With r²SCAN, we obtain for potassium Kurrol's salt (KPO$_{3}$) a mean net atomic charge of K from Bader analysis of 0.90 e, a mean net atomic charge of P from Bader analysis of 3.84 e and a mean net atomic charge of O from Bader analysis of -1.58 e. With r²SCAN, we obtain for Pd$_{9}$AuAl$_{2}$ (#123) a nearest-neighbour bond length d(Pd–Al) of 2.69 angstrom, a first-neighbor distance r(Pd–Pd) of 2.71 angstrom and a nearest-neighbour bond length d(Pd–Au) of 2.79 angstrom.